{"compound": "Li₂GaAlSe₄", "space_group": "I-4", "system": "absolute temperature 600 K", "method": "r²SCAN", "phonon thermal conductivity along the a axis [W/(m K)]": 3.9, "lattice thermal conductivity along [010] [W/(m K)]": 3.9, "κ_lat (c axis) [W/(m K)]": 5.5}
{"compound": "NaPr2OsO6", "space_group": "P21/c", "system": "at 600 K", "method": "r²SCAN", "κph [W/(m K)]": 2.0, "isotope-pure lattice thermal conductivity (LTC) [W/(m K)]": 2.0, "κL at 100 nm grain size [W/(m K)]": 1.7, "thermal diffusivity α (lattice only) [mm²/s]": 0.68, "CV [MJ/(m³ K)]": 2.94, "heat-capacity-weighted anharmonic phonon linewidth as a percentage of frequency": 5.7}